Calculated properties

[GGA-PBEsol] ordered Sc₀.₇₅Al₀.₂₅N (space group C2/m), (010) slab, 4.6 Å film: surface energy γ = 3.06 J/m^2